DFT results

With r2SCAN meta-GGA, we obtain for an O atom (bonded to 2 In and 2 Zn; 2.87 Å from the defect) at an O vacancy (charge 0; the missing O was bonded to 2 In and 1 Zn; nearest metals Zn at 1.6 Å, In at 1.9 Å, In at 2.3 Å, Zn at 2.7 Å and Zn at 3.1 Å) in amorphous indium zinc oxide with an atomic In:Zn ratio of 1:3 (remark: not checked against measurements; a learned potential made the glass; it may ionize in a larger cell; with the core hole its sign may differ) a ΔEB(O 1s, initial state) with respect to the pristine-film O average of 0.15 eV and an initial-state ΔBE(O 1s) vs. the same atom without the defect of 0.26 eV.
Calculations on an O atom (bonded to 2 In and 1 Ga; 2.87 Å from the defect) at an O vacancy (charge 0; the missing O was bonded to 2 In and 1 Zn; nearest metals In at 1.8 Å, Zn at 2.1 Å, In at 2.5 Å, Ga at 3.1 Å and Ga at 3.6 Å) in a-InGaZnO4 (low density, 5.24 g/cc) with r2SCAN meta-GGA (remark: not checked against measurements; a learned potential made the glass; with the core hole its sign may differ) yield a ΔEB(O 1s, initial state) with respect to the pristine-film O average of 0.11 eV and an initial-state ΔBE(O 1s) vs. the same atom without the defect of -0.11 eV.
With r2SCAN meta-GGA, we obtain for an O atom (bonded to 1 Ga and 2 Zn; 3.09 Å from the defect) at interstitial H (charge -1; as H on metal; nearest metals In at 1.8 Å, Zn at 1.9 Å, In at 2.7 Å, Zn at 2.8 Å and Zn at 3.6 Å) in amorphous In-Ga-Zn-O (In:Ga:Zn = 5:1:3) (remark: not checked against measurements; a learned potential made the glass; usually not the lowest form at this charge; without the cell's charged background, about 0.2 eV higher per unit of positive charge; with the core hole its sign may differ) a ΔEB(O 1s, initial state) with respect to the pristine-film O average of -0.32 eV and an initial-state ΔBE(O 1s) vs. the same atom without the defect of -0.18 eV.
With r2SCAN meta-GGA, we obtain for an O atom (bonded to 2 Ga and 1 Zn; 3.88 Å from the defect) at interstitial H (charge +1; as a hydroxyl; nearest metals Zn at 2.2 Å, Zn at 2.4 Å, Zn at 2.5 Å, Ga at 2.7 Å and Zn at 2.9 Å) in amorphous gallium zinc oxide with an atomic Ga:Zn ratio of 2:1 (remark: not checked against measurements; a learned potential made the glass; without the cell's charged background, about 0.2 eV higher per unit of positive charge; with the core hole its sign may differ) a ΔEB(O 1s, initial state) with respect to the pristine-film O average of -0.06 eV and an initial-state ΔBE(O 1s) vs. the same atom without the defect of 0.09 eV.